First-principles data

CrZrV$_{2}$O$_{6}$ (space group Ibca, no. 73) by DFT (r2SCAN) -> MFP below which phonons contribute 50% of κ$_{lat}$ at 300 K (r²SCAN, BTE) 64.4 nm, Γ$_{4ph}$/Γ$_{total}$ of heat-carrying phonons at 300 K (r2SCAN, BTE) 2.8 %, lattice heat conductivity over linear thermal expansivity (λ$_{lat}$/α) at 300 K with the r2SCAN functional 0.90 MW/m
AgScV$_{2}$Te$_{4}$ (space group R3m, no. 160) by DFT (r2SCAN) -> MFP below which phonons contribute 50% of κ$_{lat}$ at 300 K (r²SCAN, BTE) 25.6 nm, Γ$_{4ph}$/Γ$_{total}$ of heat-carrying phonons at 300 K (r2SCAN, BTE) 16.0 %
YIn11N12 (space group Cmc21) by r2SCAN+rVV10 -> MFP below which phonons contribute 50% of κ$_{lat}$ at 300 K (r²SCAN, BTE) 132.4 nm, Γ$_{4ph}$/Γ$_{total}$ of heat-carrying phonons at 300 K (r2SCAN, BTE) 7.1 %
LiGaGe2Si5As2 (space group P3m1) by r2SCAN+rVV10 -> MFP below which phonons contribute 50% of κ$_{lat}$ at 300 K (r²SCAN, BTE) 64.8 nm, Γ$_{4ph}$/Γ$_{total}$ of heat-carrying phonons at 300 K (r2SCAN, BTE) 9.1 %
Pt$_{2}$IrTeSe$_{5}$ (space group P2/m, no. 10) by DFT (r2SCAN) -> MFP below which phonons contribute 50% of κ$_{lat}$ at 300 K (r²SCAN, BTE) 108.8 nm, Γ$_{4ph}$/Γ$_{total}$ of heat-carrying phonons at 300 K (r2SCAN, BTE) 5.0 %
ThIrSb (space group Pnma, no. 62) by DFT (r2SCAN) -> MFP below which phonons contribute 50% of κ$_{lat}$ at 300 K (r²SCAN, BTE) 15.3 nm, Γ$_{4ph}$/Γ$_{total}$ of heat-carrying phonons at 300 K (r2SCAN, BTE) 11.0 %
CaPt$_{3}$O$_{6}$ (space group Immm, no. 71) by DFT (r2SCAN) -> MFP below which phonons contribute 50% of κ$_{lat}$ at 300 K (r²SCAN, BTE) 41.8 nm, Γ$_{4ph}$/Γ$_{total}$ of heat-carrying phonons at 300 K (r2SCAN, BTE) 4.2 %, lattice heat conductivity over linear thermal expansivity (λ$_{lat}$/α) at 300 K with the r2SCAN functional 2.83 MW/m
MnGe$_{7}$O$_{16}$ (space group Cmmm, no. 65), temperature: 300 by DFT (r2SCAN) -> MFP below which phonons contribute 50% of κ$_{lat}$ at 300 K (r²SCAN, BTE) 88.8 nm
PbPtSe3 (space group P21/m) by r2SCAN+rVV10 -> MFP below which phonons contribute 50% of κ$_{lat}$ at 300 K (r²SCAN, BTE) 24.1 nm, Γ$_{4ph}$/Γ$_{total}$ of heat-carrying phonons at 300 K (r2SCAN, BTE) 8.2 %
SrCa$_{2}$Co$_{3}$N$_{3}$ (space group P4$_{2}$/mmc, no. 131) by DFT (r2SCAN) -> MFP below which phonons contribute 50% of κ$_{lat}$ at 300 K (r²SCAN, BTE) 26.5 nm, Γ$_{4ph}$/Γ$_{total}$ of heat-carrying phonons at 300 K (r2SCAN, BTE) 4.8 %
Gd$_{4}$Al$_{4}$O$_{11}$ (space group Pm, no. 6) by DFT (r2SCAN) -> MFP below which phonons contribute 50% of κ$_{lat}$ at 300 K (r²SCAN, BTE) 85.5 nm, Γ$_{4ph}$/Γ$_{total}$ of heat-carrying phonons at 300 K (r2SCAN, BTE) 4.7 %
Be$_{8}$GeSi$_{2}$As$_{2}$Se$_{7}$ (space group Pmn2$_{1}$, no. 31) by DFT (r2SCAN) -> MFP below which phonons contribute 50% of κ$_{lat}$ at 300 K (r²SCAN, BTE) 133.2 nm, isotope-pure κ$_{ph}$ at T = 300 K, averaged over directions (BTE, r2SCAN) 72.09 W/(m K), Γ$_{4ph}$/Γ$_{total}$ of heat-carrying phonons at 300 K (r2SCAN, BTE) 6.9 %, relative increase in r²SCAN κ$_{lat}$ at T = 300 K on removing phonon-isotope scattering 54.9 %
LiZr$_{2}$RhIrCuSn$_{2}$ (space group P3m1, no. 156) by r2SCAN+rVV10 -> MFP below which phonons contribute 50% of κ$_{lat}$ at 300 K (r²SCAN, BTE) 22.2 nm, Γ$_{4ph}$/Γ$_{total}$ of heat-carrying phonons at 300 K (r2SCAN, BTE) 6.5 %
CrRh$_{3}$O$_{6}$ (space group Pc, no. 7) by DFT (r2SCAN) -> MFP below which phonons contribute 50% of κ$_{lat}$ at 300 K (r²SCAN, BTE) 224.2 nm, Γ$_{4ph}$/Γ$_{total}$ of heat-carrying phonons at 300 K (r2SCAN, BTE) 2.0 %
Cu$_{2}$CdSnSe$_{3}$S (space group Cm, no. 8) by DFT (r2SCAN) -> MFP below which phonons contribute 50% of κ$_{lat}$ at 300 K (r²SCAN, BTE) 203.0 nm, Γ$_{4ph}$/Γ$_{total}$ of heat-carrying phonons at 300 K (r2SCAN, BTE) 18.3 %
HgCd$_{5}$O$_{6}$ (space group C2/m, no. 12) by DFT (r2SCAN) -> MFP below which phonons contribute 50% of κ$_{lat}$ at 300 K (r²SCAN, BTE) 25.7 nm, Γ$_{4ph}$/Γ$_{total}$ of heat-carrying phonons at 300 K (r2SCAN, BTE) 10.7 %